Simulation summary

Within vdW-DF2, RuO4 on the bare ruthenium (0001) surface (coverage 0.99 per nm², reacted: split into RuO2 (on Ru) and 2 × O (on Ru), 2 Ru-O bonds opened) (remark: the same calculation in r2SCAN+rVV10 missed its lab check; other products may be lower) is found to have an adsorption energy with surface reaction, referenced to the gas-phase molecule (exothermic negative) of -5.28 eV.
Within DFT (r2SCAN), nitrogen incorporated in place of oxygen in an amorphous Ga-Zn-O network (Ga-to-Zn ratio of 1 to 5) (site: O, original bonds: O–Ga 1.82 Å, O–Ga 1.84 Å, O–Zn 1.98 Å) (remark: a learned potential made the glass; not checked against measurements, and a related check on crystals missed; one site in one model) is found to have an O vacancy filling energy relative to ½N2 (q = 0 empty, q = -1 filled, EF at the CBM, negative if exothermic) of -0.28 eV and an O vacancy filling energy relative to ½N2 (q = +2 empty, q = -1 filled, EF at the CBM, negative if exothermic) of -0.05 eV.
Within DFT (r2SCAN), a nearest-neighbor Nb_Hf–V_O pair in baddeleyite-type hafnium oxide (4-fold Hf-coordinated O site, mean distance 2.20 Å, total magnetic moment 1 μB for q = -2 and 2 μB for q = -3, metastable configuration for q = -3) (remark: one charge would lose its carrier to a band; from an extrapolated curve; such values missed their lab check) is found to have a reorganisation energy λ for q = -3, starting at the q = -2 equilibrium geometry of 0.62 eV and a SHR in charge state -3, from the geometry of charge state -2 of 17.
gaseous Si(iBu)Cl3⁻ (doublet, anion of: trichloro(isobutyl)silane) was studied in ωB97X-D3(BJ), where its distance from the silicon centre to a ligand carbon atom equals 1.896 Å, its shortest center-to-ligand Si-Cl distance equals 2.122 Å, its longest centre–ligand distance r_max(Si–Cl) equals 2.287 Å, its smallest C–Si–Cl bond angle equals 95 deg, its widest C–Si–Cl angle equals 103 deg and its minimum Cl-Si-Cl angle equals 97 deg.
bare C54-TiSi2(001) was studied in RPBE (remark: the thin slab distorts; the surface is metastable, as it has a lower form), where its work function φ equals 3.66 eV.
Within ωB97M-V//r2SCAN+rVV10, the reaction Mo(CO)6 → Mo(CO)5* + CO at a full inhibitor layer of 1,3-dimethylimidazol-2-ylidene (bound by IMe → IMe*; 0.9 per nm²) on amorphous Al2O3 surface with an OH density of 7.2 nm⁻² (cell footprint 1.11 nm²) (remark: not checked against measurements; one patch of a glass that a learned potential made; the slab has a lower form) is found to have an ETS relative to the separated reactants of 0.22 eV, an energy barrier with respect to the adsorbed state of 1.12 eV, a reaction energy with the products still adsorbed, referenced to the separated reactants of -0.45 eV and a reaction energy including product desorption, relative to the separated reactants of -0.23 eV.
Within r2SCAN+rVV10, HfCp(NMe2)3 adsorbed on amorphous SiO2 with 4.1 OH per nm² (coverage 0.69 per nm², reacted: HfC11H24N3 (with H from the surface, on O)) (remark: this method missed its lab check; one small patch, and a learned potential made the glass; the surface is metastable, as it has a lower form; other products may be lower) is found to have an adsorption energy with surface reaction, referenced to the gas-phase molecule (exothermic negative) of -2.60 eV.
Within PBE0-D3(BJ)/SMD//B3LYP-D4, the aqueous cleavage of the Si-C bond of Si(OSiH3)3-CH3 (a cluster model of a low-k organosilicate) by HF (3 further explicit waters, etchant at 1 mol/L, direct path with no adduct) (remark: this method missed its lab check) is found to have an activation free energy at 25 °C (largest rise from the reactants or any earlier minimum) of 176.0 kJ mol⁻¹ and a log10 of the per-bond transition state theory rate in s⁻¹ at 25 °C in 1 M etchant of -18.0.
Within DFT (r2SCAN), an O atom (neighbours Ga at 1.84 Å (which has 4 O), Ga at 1.84 Å (4 O), Zn at 2.02 Å (4 O)) in amorphous InGaZnO4 of low density (5.24 g/cm³) (defect-free, quenched sample 7) (remark: not checked against measurements; a learned potential made the glass) is found to have an initial-state O 1s core-level binding energy shift relative to the O average in the defect-free film of 0.42 eV.
Y on Sn's site in rutile SnO2 (space group P42/mnm) (in its lowest form at each charge) was studied in hybrid DFT (HSE06) (remark: the supercell may bias an open shell's anisotropy; not checked against measurements), where its formation energy sensitivity to equibiaxial tensile strain in the (001) plane for the defect with charge 0, ∂E_form/∂ε equals -147 meV/% and its ∂E_form/∂ε for [100] uniaxial loading with free lateral relaxation, tensile strain positive, charge 0 equals -31 meV/%.
Within B2GP-PLYP-D3(BJ)//ωB97X-D3(BJ), the gas-phase dissociation Si(NH2)(NMe2) → Si(NMe2) + NH2 (remark: not checked against measurements) is found to have a bond dissociation energy at 0 K of 4.14 eV.
Within DFT (r2SCAN), a Zn atom (bonded to 4 O; 3.35 Å from the defect) at an O vacancy (charge +2; the missing O was bonded to 1 In and 3 Zn; nearest metals In at 2.3 Å, Zn at 2.4 Å, Zn at 2.5 Å, Zn at 2.7 Å and Zn at 3.3 Å) in non-crystalline In-Zn oxide of metal composition In:Zn = 1:2 (remark: such values missed their lab check; a learned potential made the glass) is found to have a ⁶⁷Zn quadrupolar coupling constant C_Q of -16.7 MHz and a η (EFG) of 0.21.
Within r2SCAN with semicore states, an O atom (bonded to 1 Ga and 2 Zn at 1.79 to 1.97 Å) (the lower in coupling of 2 such) in non-crystalline In–Ga–Zn oxide with [In]:[Ga]:[Zn] = 1:3:6 (undefected host, quenched structure no. 2) (remark: such values missed their lab check; a learned potential made the glass) is found to have a C_Q(¹⁷O) of -5.09 MHz.
Within PBEsol on HSE06 geometries, a nearest-neighbor As_Si–V_Si pair in 4H-silicon carbide (4H polytype, charge -1, spin 1, on the quasi-cubic site of Si and the quasi-cubic site of Si, about C1 symmetry, nucleus: Si with 4 C at 1.84 to 1.90 Å, 1.84 Å from the atom with the most spin) (remark: the isotropic part lacks core polarization) is found to have an A_iso(²⁹Si) of 10.4 MHz and an anisotropic ²⁹Si hyperfine constant b (A∥ = a + 2b) of -0.60 MHz.
interstitial vanadium inside the layer in free-standing monolayer 2H-MoSe2 was studied in r2SCAN+rVV10 (remark: not checked against measurements), where its formation energy of the neutral defect relative to bulk bcc V equals 2.62 eV.
Within r2SCAN+rVV10, single-layer SnS2 stacked on polar single-layer CuInP2Se6 (√3×√3 on 1×1 cells, rotated by 30°, the polar layer strained to fit, as the polar layer's dipole switches from away from SnS2 to toward it) (remark: not checked against measurements) is found to have an area-normalized energy change of -0.88 meV Å⁻², an electrostatic potential step change, top minus bottom vacuum of 0.681 V and a change in the average electrostatic potential at the SnS2 atoms relative to that at the polar-layer atoms of 0.310 V.
nitrogen incorporated in place of oxygen in an amorphous Ga-Zn-O network (Ga-to-Zn ratio of 1 to 1) (oxygen site, original nearest neighbors: Ga 1.79 Å, Zn 1.90 Å, Zn 1.95 Å) was studied in HISS (remark: a learned potential made the glass; not checked against measurements, and a related check on crystals missed; a single hole may be bound too weakly; one site in one model; includes a lasting rearrangement of the glass), where its effective Hubbard correlation energy U of the defect equals 0.63 eV.
Se-substitutional Sb in freestanding ML 2H-WSe2 was studied in r2SCAN+rVV10 (remark: such values missed their lab check), where its transition level ε(+/0) measured from the VBM equals -0.23 eV, its transition level ε(+/0) measured down from the CBM equals 1.94 eV, its (+1/0) charge transition level relative to the vacuum level equals -5.58 eV, its transition level ε(0/−) measured from the VBM equals 0.54 eV, its transition level ε(0/−) measured down from the CBM equals 1.16 eV and its (0/-1) charge transition level relative to the vacuum level equals -4.80 eV.
Within LAK on r2SCAN geometries, an O atom (neighbours Ga at 1.88 Å (which has 4 O), In at 2.05 Å (5 O), In at 2.23 Å (6 O); 2.46 Å from the defect) at an O vacancy (charge +1; the missing O was bonded to 1 In and 2 Ga; nearest metals Ga at 1.7 Å, Ga at 2.0 Å, In at 2.3 Å, In at 3.5 Å and In at 3.5 Å) in non-crystalline In-Ga oxide of metal composition In:Ga = 1:1 (remark: not checked against measurements; a learned potential made the glass; this form is never the stable one in HSE06) is found to have a ¹⁷O a_iso of -65.9 MHz, a smallest-magnitude ¹⁷O A-tensor principal component of -55.2 MHz, an oxygen-17 principal hyperfine parameter A of intermediate magnitude of -55.7 MHz and a ¹⁷O hyperfine tensor eigenvalue of greatest magnitude of -86.7 MHz.
One impact of a neutral 25 eV Ar atom on (100)-oriented Si slab with a 2×1 reconstruction and every dimer atom singly terminated by F (incident along the normal, aimed at a point 0.1 Å from the highest atom, which is F, on a line that passes 0.11 Å from F 1.5 Å above the top and 0.60 Å from Si at the top, slab at 0 K, at the moment of the greatest force on the projectile) was studied in RPBE on r2SCAN geometries (remark: not checked against measurements; one trajectory, not a mean), where its potential energy U, with U = 0 for the slab at rest and the projectile infinitely far away equals 11.90 eV.
A Ga_i center in hafnon (hafnium silicate) (at the lowest point of the migration energy curve) was studied in DFT (r2SCAN) (remark: not checked against measurements), where its relaxation volume in charge state +1 with the Fermi level at the valence band maximum equals 11.8 Å3 and its defect relaxation volume in charge state +1 at EF = E_CBM equals 15.7 Å3.
Within r2SCAN ΔSCF, an O_N center in disilicon dinitride oxide (space group Cmc21, #36) (charge +1, atom: Si with 2 O at 1.60 to 1.80 Å and 2 N at 1.69 Å, 1.8 Å from the defect) (remark: such values missed their lab check; the frozen core may make Si's shifts 10 to 20% too large) is found to have a change in silicon 2p binding energy from its perfect-crystal value of 1.60 eV, an initial-state component of the silicon 2p XPS chemical shift, referenced to the defect-free host of 1.53 eV and a screening contribution to the Si 2p binding-energy shift with respect to the pristine crystal of 0.07 eV.
diamond (Fd-3m) with N_C defects at a concentration of 2.8×10²¹ cm⁻³ (site fraction 1.56%) (periodically repeated neutral impurity with 3m point symmetry, at the pure host's r2SCAN lattice constants, SOC not included) was studied in LAK on r2SCAN geometries (remark: not checked against measurements), where its computed ⟨E⟩ − Ev of the minority-spin impurity band in the bandgap equals 4.48 eV, its computed E_min − EV for the minority-spin impurity band in the band gap equals 3.91 eV, its computed minority-spin in-gap impurity band maximum above the valence band edge equals 4.75 eV, its in-gap impurity band (IB) occupancy for minority spin equals 0.0 %, its fraction of the minority-spin in-gap impurity band localized on N equals 19 % and its weight on the first coordination shell of N of the minority-spin impurity band (IB) within the bandgap equals 43 %.
The reaction AsCl3(g) → AsCl2* + Cl* (dissociative adsorption) at two bonded surface atoms (bare Ge and bare Ge) on Ge(110) with H termination away from the reaction site (cell cross-section 1.36 nm² parallel to the surface) was studied in RPBE//r2SCAN+rVV10 (remark: r2SCAN+rVV10 missed its lab check on barriers), where its activation energy with respect to the adsorbed reactant equals 0.09 eV, its ETS relative to separated reactants equals 0.31 eV, its reverse reaction barrier equals 1.19 eV and its energetic span δE, max(Ej − Ei) with state j after state i equals 0.31 eV.